First-principles data

DFT-PBEsol predicts that Pb5ZnS3Te3 (space group No. 156) (fixed Pb5CdS3Te3 cell) has an absorption edge at α = 10 μm⁻¹ of 1.212 eV, a reflectivity at 589 nm of 59.44 %, a refractive index at 589 nm of 5.863, an optical constant k at λ = 589 nm of 3.274, a refractive index at 193 nm of 1.169 and an optical constant k at λ = 193 nm of 1.849.
hybrid DFT (HSE06) predicts that SrSc2FeO6 (space group R-3) has a computed Eg of 3.02 eV.
DFT (r2SCAN) predicts that Ga4B3As7 (space group R3m) has an electron band mass of 0.13 m₀.
PET-MAD-S 1.6 (machine-learned potential) predicts that HfZrAg (space group No. 129) has a relative energy E_rel (reference: P4/mmm ordering) of -1.542 meV atom⁻¹.
DFT (r2SCAN) predicts that CoPd2PtTe6 (space group No. 148) (pressure: 1.5 GPa) has a mean density of states in a window of roughly ±0.2 eV centred on EF of 0.457 states/eV per atom.
hybrid DFT (HSE06) gives Fe6PtPdNi2 (space group No. 99) a mean density of states in a window of roughly ±0.2 eV centred on EF of 0.295 states/eV per atom, a spin polarisation near the Fermi level of -29.25 % and a largest single-site spin moment (m_max) of 3.514 μ_B.
DFT (r2SCAN) predicts that YRu3AlSn (space group No. 194) (+1.2% biaxial strain parallel to (0001)) has an a of 5.649 Å, a c lattice constant of 8.004 Å, a volumetric mass density of 8.074 g/cm3, an average distance from each atom to its closest neighbor of 2.695 Å, a d_min(Y–first shell) of 3.262 Å and a maximum first-shell Y–neighbour separation r_max of 3.462 Å.
DFT (r2SCAN) gives Nb10FeCo (space group No. 139) a mean density of states in a window of roughly ±0.4 eV centred on EF of 1.015 states/eV per atom, a spin polarisation near the Fermi level of 10.87 % and a largest single-site spin moment (m_max) of 2.074 μ_B.
r2SCAN+SOC gives W2Mo4AlGa (space group No. 2) (P-1 ordered phase) (remark: doubtful: it includes the strain energy of another functional's geometry) a formation energy from the elements of -0.15 eV per atom.
PET-OMat-S (machine-learned potential) gives Ni4PdAl3 (space group No. 123) a formation energy from the elements of -0.57 eV per atom.
mTASK predicts that BaSr3SeTe3 (space group No. 38) (-2% biaxial strain parallel to (010)) has a reciprocal of the direction-averaged inverse hole effective mass of 0.537 m₀.
r2SCANh predicts that C6H6S6 (space group No. 14) (uniaxial ε_[010] = +2.4%, ε⊥ = 0) (remark: doubtful: a control may not isolate what it is meant to, or may not be quite as described) has a computed Eg of 3.39 eV.